First-principles data

monoclinic Al3PdCa3 in C2/m by DFT-r2SCAN → formation enthalpy -0.4 eV/atom